DFT results

At the r2SCAN meta-GGA level, hexagonal Zr₃O₄F₄ in P-6, #174 shows a formation energy of -3.78 eV per atom.

At the r2SCAN meta-GGA level, hexagonal LiSr₂Ge₃ in P6/mmm, #191 shows a formation energy of -0.62 eV per atom.

According to r2SCAN meta-GGA, orthorhombic Li₂CaC in Pmmn, #59 has a formation energy of 0.26 eV per atom.

At the r2SCAN+rVV10 level, KIBr2 in P4/mmm shows a formation energy of -0.99 eV per atom.

At the r2SCAN+rVV10 level, cubic PbCdO₃ in Pm-3m, #221 shows a formation energy of -0.66 eV per atom.

At the r2SCAN meta-GGA level, Hg2W2O7 in P-1 shows a formation energy of -1.76 eV per atom.

According to HSE06 hybrid DFT, trigonal NaLiB₂C₂N₂H₆ in P-3m1, #164 has a formation energy of -0.23 eV per atom.

According to GGA-PBEsol, tetragonal BaPd₂Sn₂ in P4/nmm, #129 has a formation energy of -0.74 eV per atom.